Computed values

Ag2PbGeF8 [P2/m]
functional: r2SCAN
volume per atom: 15 Å³ per atom

C8H9F8N4NiP [P4/nmm]
functional: r2SCAN+rVV10
volume per atom: 10 Å³ per atom

LaYAsTe [R3m]
functional: r2SCAN+rVV10
volume per atom: 29 Å³ per atom

CsCaAlF6 [Imma]
functional: r2SCAN
volume per atom: 16 Å³ per atom

Mg4Mn9O13 [R3m]
functional: r2SCAN+U
volume per atom: 10 Å³ per atom

Mg5HfIn6 [Immm]
functional: r2SCAN
volume per atom: 22 Å³ per atom

Tl2AgInBr6 [P21/c]
functional: r2SCAN+rVV10
volume per atom: 30 Å³ per atom

LaNi2Pt [R-3m]
functional: r2SCAN
volume per atom: 19 Å³ per atom

Ba2Mn(BO3)2 [R-3m]
functional: r2SCAN+U
volume per atom: 13 Å³ per atom

Ba2Sr2Bi2S [I4/mmm]
functional: r2SCAN+rVV10
volume per atom: 40 Å³ per atom

Zr4Ta3 [P6/mmm]
functional: r2SCAN
volume per atom: 21 Å³ per atom

Zr2Ti3Ni2 [C2/m]
functional: r2SCAN
volume per atom: 17 Å³ per atom

Ni15CuZn4 [P4/mmm]
functional: r2SCAN
volume per atom: 11 Å³ per atom

DyIBr2 [C2/m]
functional: r2SCAN+rVV10
volume per atom: 37 Å³ per atom

PbU3O8 [P-1]
functional: r2SCAN+U
volume per atom: 14 Å³ per atom

Y2VRu3 [P6_3/mmc]
functional: r2SCAN
volume per atom: 18 Å³ per atom

CuGaI3Cl [P1]
functional: r2SCAN+rVV10
volume per atom: 33 Å³ per atom

Na3PbIn3Br8 [R-3m]
functional: r2SCAN+rVV10
volume per atom: 32 Å³ per atom

Ir2ZrSi [Cmcm]
functional: r2SCAN
volume per atom: 16 Å³ per atom

Ba3DyInS6 [R-3c]
functional: r2SCAN+rVV10
volume per atom: 26 Å³ per atom

CsGd2CuS4 [Cmcm]
functional: r2SCAN+rVV10
volume per atom: 24 Å³ per atom

Bi2Se2Cl7 [P4/n]
functional: r2SCAN+rVV10
volume per atom: 26 Å³ per atom

Ca2Pt6AlB [R-3m]
functional: r2SCAN
volume per atom: 18 Å³ per atom

HoYSe2Br2 [Pmm2]
functional: r2SCAN+rVV10
volume per atom: 30 Å³ per atom

Li3NpCl8 [R-3m]
functional: r2SCAN+rVV10
volume per atom: 23 Å³ per atom

NaSrRu2O8 [I-4]
functional: r2SCAN
volume per atom: 14 Å³ per atom

R-12 [Fdd2]
functional: r2SCAN+rVV10
volume per atom: 19 Å³ per atom

Y2Pd3ZnSn4 [P-4m2]
functional: r2SCAN
volume per atom: 21 Å³ per atom

Y5O4(SeO3)2Br3 [C2/m]
functional: r2SCAN
volume per atom: 17 Å³ per atom

Ba3Ni2Sb4 [C2/m]
functional: r2SCAN+rVV10
volume per atom: 32 Å³ per atom

LaPrO2Br2 [P4mm]
functional: r2SCAN+rVV10
volume per atom: 21 Å³ per atom

MgTiNiIr [F-43m]
functional: r2SCAN
volume per atom: 14 Å³ per atom